DFT results

Formula	Space group	Theory	Spin polarisation of the current, negative for the minority spin [%]	Lowest plasma frequency of any direction [eV]	Highest plasma frequency of any direction [eV]	Resistivity times mean free path [10⁻¹⁶ Ω m²]	Resistivity times mean free path, along the best axis [10⁻¹⁶ Ω m²]	Resistivity times mean free path, along the worst axis [10⁻¹⁶ Ω m²]
In1 N1 Ti2	R-3m, rhombohedral	r2SCAN	0.00	3.26	3.58	16.7	14.4	18.1